Simulation summary

We ran ωB97M-V/C-PCM//B3LYP-D4 on the wet-etch step in which HCl in water breaks the Ge-S bond of the GeS2 cluster model GeH2(OH)-SGeH3 (extra explicit H2O: 3, etchant: 1 mol/L, preassociated, pathway: direct, no adduct) (remark: this method missed its lab check) and found that its ΔG‡(25 °C, largest rise from reactants or any earlier minimum) is 61.5 kJ/mol and its log10 of the per-bond transition state theory rate in s⁻¹ at 25 °C with 1 M preformed etchant complex is 2.0.